{"compound": "aminated (001)-oriented monoclinic HfO₂ with surface densities of 3.8 nm⁻² for bridging NH₂ and 3.8 nm⁻² for bridging OH", "system": "surface Hf atom (bonded to 5 O and N, and to Br of the adsorbate; 1.2 Å below the adsorbate-free surface's top heavy atom) beside reacted HBr (split into Br (on Hf) and H (on O)), coverage 0.95 per nm²", "method": "HSE06 ΔSCF on r2SCAN+rVV10 geometries", "remark": "its lab check passed, but had no case like this; the surface is metastable, as it has a lower form; its calibration, in a metal, may not carry over; other products may be lower; less sure for a transition metal in a compound", "binding energy Eb of the hafnium 4f7/2 level with respect to the vacuum level of the surface without adsorbates (calibrated to one measured line) [eV]": 20.55}
{"compound": "SiH4 adsorbed on bare WC(0001), ending in W", "system": "coverage 1.14 per nm², intact", "method": "RPBE", "remark": "the same calculation in r2SCAN+rVV10 missed its lab check; at best metastable, as a reacted form is lower in r2SCAN+rVV10", "ΔE_ads (negative means binding) [eV]": -2.11}